Computed values

With r2SCAN+rVV10, we obtain for YInTeSe (R3m) a K/μ of 1.92, a vl of 3.15 km s⁻¹, a sound velocity vT (shear mode) of 1.75 km s⁻¹, a mean acoustic wave velocity of 1.95 km s⁻¹, a Debye temperature (ΘD) of 184 K and a minimum phonon thermal conductivity of 0.37 W/(m·K).